Calculated properties

When the 119Sn Mössbauer spectrum of Sr₅Au₄Sn [P4/mmm] is calculated with r2SCAN, the isomer shift (IS) at the Sn site relative to CaSnO₃ or SnO₂ is 2.25 mm/s, the tin quadrupole splitting Δ is 1.57 mm/s, the electric field gradient V_zz at Sn is -18.9 ×10²¹ V/m² and the η_Q(Sn) is 0.00.
We ran r2SCAN+U+rVV10 on Cs₂CoBr₄Cl₂ [Immm] and found that its average volume per atom is 30.4 Å^3/atom.
We ran r2SCAN on SrPd₂O₄ [I4₁/a] and found that its average Sr Bader charge is 1.65 e, its average Pd Bader charge is 1.13 e and its average O Bader charge is -0.98 e.
When TiVCo₂ [P4/mmm] is calculated with r2SCAN, the average volume per atom is 12.7 Å^3/atom.